| Compound | Symmetry | Functional | Remark | Result |
|---|---|---|---|---|
| trigonal Ba4LaTiNb3O15 | P3m1 | r²SCAN | has imaginary modes | most negative phonon frequency -99 cm⁻¹; phonon cut-off frequency ν_max 856 cm⁻¹; zone-center wavenumber ν_LO of the highest longitudinal mode 856 cm⁻¹ |
| monoclinic Ag2Zr(BO3)2 | C2/m | r²SCAN | has imaginary modes | most negative phonon frequency -144 cm⁻¹; phonon cut-off frequency ν_max 1421 cm⁻¹; zone-center wavenumber ν_LO of the highest longitudinal mode 1416 cm⁻¹ |
| orthorhombic CaTiO3 | - | r²SCAN | has imaginary modes | most negative phonon frequency -33 cm⁻¹; phonon cut-off frequency ν_max 813 cm⁻¹ |
| cubic Rb3ScCl6 | Fm-3m | r2SCAN+rVV10 | has imaginary modes | most negative phonon frequency -61 cm⁻¹; phonon cut-off frequency ν_max 363 cm⁻¹; zone-center wavenumber ν_LO of the highest longitudinal mode 363 cm⁻¹ |
| lawsonite (CaAl2Si2O7(OH)2·H2O) | Cmcm | r²SCAN | has imaginary modes | most negative phonon frequency -59 cm⁻¹; phonon cut-off frequency ν_max 3738 cm⁻¹; zone-center wavenumber ν_LO of the highest longitudinal mode 3738 cm⁻¹ |
| monoclinic LuTa3O9 | P21/m | r²SCAN | has imaginary modes | most negative phonon frequency -28 cm⁻¹; phonon cut-off frequency ν_max 961 cm⁻¹ |
| monoclinic Ba2NbF8 | Cm | r²SCAN | has imaginary modes | most negative phonon frequency -19 cm⁻¹; phonon cut-off frequency ν_max 606 cm⁻¹; zone-center wavenumber ν_LO of the highest longitudinal mode 605 cm⁻¹ |
| triclinic Sr3OsO6 | P-1 | r²SCAN | has imaginary modes | most negative phonon frequency -45 cm⁻¹ |
| orthorhombic Bi3GeS6 | Cmc21 | r2SCAN+rVV10 | has imaginary modes | most negative phonon frequency -23 cm⁻¹; phonon cut-off frequency ν_max 368 cm⁻¹ |
| Bi-V | - | r2SCAN+rVV10 | has imaginary modes | most negative phonon frequency -45 cm⁻¹; phonon cut-off frequency ν_max 72 cm⁻¹ |
| monoclinic NaMnZr2F11 | C2/m | r2SCAN+U | has imaginary modes | most negative phonon frequency -57 cm⁻¹; phonon cut-off frequency ν_max 663 cm⁻¹; zone-center wavenumber ν_LO of the highest longitudinal mode 663 cm⁻¹ |
| Sb2O2S | P21/m | r2SCAN+rVV10 | has imaginary modes | most negative phonon frequency -105 cm⁻¹; phonon cut-off frequency ν_max 672 cm⁻¹; zone-center wavenumber ν_LO of the highest longitudinal mode 659 cm⁻¹ |
| thortveitite-type Mn2P2O7 | - | r2SCAN+U | has imaginary modes | most negative phonon frequency -32 cm⁻¹; phonon cut-off frequency ν_max 1216 cm⁻¹; zone-center wavenumber ν_LO of the highest longitudinal mode 1207 cm⁻¹ |
| Fe2Mo3O8 | Cmc21 | r2SCAN+U | has imaginary modes | most negative phonon frequency -55 cm⁻¹; phonon cut-off frequency ν_max 824 cm⁻¹ |
| tetragonal Ag2CdGeO4 | I-4 | r²SCAN | has imaginary modes | most negative phonon frequency -80 cm⁻¹ |
| monoclinic Ti3TaO8 | P2 | r2SCAN+U | has imaginary modes | most negative phonon frequency -461 cm⁻¹; phonon cut-off frequency ν_max 832 cm⁻¹; zone-center wavenumber ν_LO of the highest longitudinal mode 832 cm⁻¹ |
| Rb2CuCl4·2H2O | P42/mnm | r²SCAN | has imaginary modes | most negative phonon frequency -44 cm⁻¹; phonon cut-off frequency ν_max 3438 cm⁻¹; zone-center wavenumber ν_LO of the highest longitudinal mode 3438 cm⁻¹ |
| HgBeO2 | I-42d | r²SCAN | has imaginary modes | most negative phonon frequency -38 cm⁻¹; phonon cut-off frequency ν_max 809 cm⁻¹; zone-center wavenumber ν_LO of the highest longitudinal mode 809 cm⁻¹ |
| trigonal V2MoSe2S4 | P3m1 | r2SCAN+rVV10 | has imaginary modes | most negative phonon frequency -13 cm⁻¹ |
| monoclinic CuHfF6 | C2/m | r²SCAN | has imaginary modes | most negative phonon frequency -47 cm⁻¹; phonon cut-off frequency ν_max 674 cm⁻¹ |
| tetragonal HfSnMoO6 | P42nm | r²SCAN | has imaginary modes | most negative phonon frequency -430 cm⁻¹; phonon cut-off frequency ν_max 770 cm⁻¹ |
| monoclinic Cu3TiO4 | P2/m | r2SCAN+U | has imaginary modes | most negative phonon frequency -58 cm⁻¹; phonon cut-off frequency ν_max 817 cm⁻¹ |
| tetragonal LiReO2F4 | P-421m | r2SCAN+rVV10 | has imaginary modes | most negative phonon frequency -29 cm⁻¹; phonon cut-off frequency ν_max 1064 cm⁻¹ |
| Sr2Al2O5 | Ima2 | r²SCAN | has imaginary modes | most negative phonon frequency -78 cm⁻¹; phonon cut-off frequency ν_max 899 cm⁻¹; zone-center wavenumber ν_LO of the highest longitudinal mode 899 cm⁻¹ |